DFT results

## lead cadmium telluride (PbCd2Te3) (Cc, No. 9)
DFT-r2SCAN results
shear sound speed (polycrystalline): 0.850 km/s
θD from elastic constants: 85.10 K

## Ba2AuP (R-3m)
DFT-PBEsol results
shear sound speed (polycrystalline): 1.579 km/s
θD from elastic constants: 160.3 K

## Ti-Mn-Au compound TiMn3Au8 (Immm, No. 71)
MACE-MPA-0 (machine-learned potential) results
shear sound speed (polycrystalline): 1.834 km/s
θD from elastic constants: 237.4 K

## scandium indium yttrium nitride (Sc2InYN4) (C2/m, No. 12)
DFT-PBEsol results
shear sound speed (polycrystalline): 4.558 km/s
θD from elastic constants: 651.2 K